First-principles data

r²SCAN gives CoNi4 in R-3m a shortest Co–Co bond length of 2.46 angstrom and a shortest Ni–Ni bond length of 2.46 angstrom.